Calculated properties

DFT (PBEsol) predicts that Ag2LiSbSe4 in I-42m, no. 121 has a frequency of the lowest Γ-point optical mode (negative values denote imaginary frequencies) of 18.93 cm⁻¹.